Simulation summary

[r2SCAN] TiSi39C40 (Pm): energy above competing phases = 30 meV/atom
[HSE06] TaNBrCl (C2/m): calculated band gap = 3.02 eV